DFT results

Calculations on a (0001) slab of La2Pt6Zn (ca. 12 Å thick, in the ordered crystal's own setting, outermost Pt sites occupied by Ir) with DFT-r2SCAN yield a calculated band-gap energy of 0.00 eV.

Calculations on Zr3GaO in Cmcm with DFT-HSE06 yield a ΔH_f of -1.46 eV/atom.

With rMS-RPBEl, we obtain for the V_Zr[0] defect in Zr2MoSi6 in C222 (36-site supercell) a N(E) within ~0.4 eV of E_F of 0.336 states/eV per atom.

With DFT-PBEsol, we obtain for SiGe5O12 in Cm a ΔH_f of -1.77 eV/atom.

Calculations on the Al_Mn defect in Na2MnSnO4 in P2/m (1/4 substitution) with DFT-HSE06 (remark: doubtful: it includes the strain energy of another functional's geometry) yield a substitution energy of -1.06 eV.

Calculations on As substituting for Al (site 1 of 2) in D022 NbAl3 in I4/mmm (1 in 27) with DFT-PBEsol yield a substitution energy of 1.08 eV.

With optB88-vdW, we obtain for the Ca_Li defect (site 1 of 2) in hexagonal LiO in P6_3/mmc (1/36 substitution) (remark: doubtful: it includes the strain energy of another functional's geometry) a substitution energy of -0.52 eV.

With MS2, we obtain for a neutral Be interstitial in BeO in P63/m (36-atom cell) a calculated largest E_g near the Fermi energy of 4.054 eV and a calculated HOMO-LUMO gap of 4.054 eV. Experimentally, undoped BeO (wurtzite, P63mc) has a band gap of 10.63 eV (77 K, direct).

Calculations on a (010)-oriented GaAlN2 surface in Cm (t_film = 7.9 Å) with PBEsol+D3 (remark: doubtful: it includes the strain energy of another functional's geometry) yield a surface energy of 2.48 J/m².

With optPBE-vdW, we obtain for the (001) surface of ScIrO4 in P21/c (10.5 Å film) a N(E) within ~0.2 eV of E_F of 0.641 states/eV per atom.

With MACE-MPA-0+D3(BJ) (machine-learned potential), we obtain for Ca4Bi2AsPO12 in Cm an isotropic aggregate V_S of 2.593 km/s and a Debye temperature from elastic constants of 353.8 K.

Calculations on the Zr_Lu defect in Lu2MnSe4 in I4_1/amd (1/8 substitution) with DFT-HSE06 (remark: doubtful: it includes the strain energy of another functional's geometry) yield a substitution energy of 2.00 eV.

Calculations on a (010)-oriented NbW2Mo surface in Immm (t_film = 6.7 Å) with DFT-HSE06 yield a N(E) within ~0.2 eV of E_F of 0.789 states/eV per atom.

With PET-OMat-S (machine-learned potential), we obtain for a (11-20)-oriented Mn3Fe5 surface in R-3m (t_film = 3.6 Å) (remark: not the ground state) a surface energy of 2.66 J/m².

With DFT-r2SCAN, we obtain for the V_Al[0] defect (site 3 of 4) in Sc2GaAl5N8 in Cm (32-site supercell) a largest local magnetic moment (spin contribution) of 0.571 Bohr magnetons.

With DFT (LDA), we obtain for the Ga_Mg[0] defect (next to 1 Ga, 10 Mg and 1 Mn) in Mg14MnGa in P-6m2 (48-site supercell) (remark: doubtful) a net magnetic moment of the simulation cell (spin only) of 10.43 Bohr magnetons.

Calculations on Y3Fe4Ga4 in I-43m with DFT-PBEsol yield a C44 of 40.82 GPa, a largest local magnetic moment (spin contribution) of 1.032 Bohr magnetons, a ν (Hill average) of 0.319, a speed of sound (longitudinal, polycrystalline) of 4.788 km/s, an isotropic aggregate V_S of 2.470 km/s and a Debye temperature from elastic constants of 318.1 K.

Calculations on a (100) slab of NbPd (around 9 Å in thickness, indices relative to the ordered structure's axes) with HSEsol yield a N(E) within ~0.2 eV of E_F of 0.784 states/eV per atom.

Calculations on Ga5N3S3 in Pmm2 with PET-OMAD-S (machine-learned potential) yield a Hill shear modulus of 62.96 GPa, a VRH Young's modulus of 156.4 GPa, a Γ-point frequency of the computational cell's topmost phonon branch of 618.3 1/cm, a ν (Hill average) of 0.242, a speed of sound (longitudinal, polycrystalline) of 6.114 km/s and an isotropic aggregate V_S of 3.568 km/s.

With DFT-HSE06, we obtain for BaAgZn2 in R-3m a calculated band-gap energy of 0.00 eV.

With DFT-r2SCAN, we obtain for Cd3S2Se in C2/c a calculated band-gap energy of 0.32 eV.

Calculations on the Rh_Ga[0] defect (next to 4 Ga, 8 Rh and 2 Sc) in ScRh4Ga3 in Pmmm (32-atom simulation cell, with respect to the elemental phases) with PET-OMAD-S (machine-learned potential) yield a defect formation energy of 1.63 eV.

With MACE-MPA-0 (machine-learned potential), we obtain for VRu2Si in P4_2/mmc a volume of 13.0 Å3/atom.

Calculations on a (110)-oriented TiVAl2 surface in P4/mmm (t_film = 7.7 Å) with HSEsol (remark: doubtful: it includes the strain energy of another functional's geometry) yield a surface energy of 2.03 J/m².